Simulation summary

At the r2SCAN+rVV10 level, a free-standing (101) film of 8 cation layers cut from polar orthorhombic (Pca21) HfO2 (polar axis c, with 1 HCl taken up on each face per 36 Å² cell) (remark: not checked against measurements; it may have no barrier to the lower form; sensitive to the arrangement of H; only metastable) shows a difference in vacuum energy level, positively poled face minus negatively poled face of -2.31 eV and a shift in bulk-based ionization potential from the bare-slab value (averaged over both surfaces) of 1.41 eV.
According to r2SCAN+rVV10, a Pca2_1 Hf0.5Zr0.5O2 (111) slab in vacuum (2 cation layers) ([001] polar axis, Hf and Zr on alternating atomic planes, adsorption of 4 H2O per face plus transfer of 1 H⁺ from the positive to the negative face in each 45 Å² cell) (remark: not checked against measurements; some molecules are loosely bound and turn easily; sensitive to the arrangement of H) has a difference in vacuum energy level, positively poled face minus negatively poled face of 1.02 eV and a shift in bulk-based ionization potential from the bare-slab value (averaged over both surfaces) of -1.58 eV.
According to LDA on r2SCAN+rVV10 geometries, a free-standing (011) film of 8 cation layers cut from polar orthorhombic (Pca21) ZrO2 (polar axis c, with 1 × (O replaced by NH) on each face per 38 Å² cell, faces named by its polarization as cut) (remark: not checked against measurements; the film left that phase as it relaxed, and what it became depends on the search; sensitive to the arrangement of H) has a difference in vacuum energy level, positively poled face minus negatively poled face of 0.00 eV.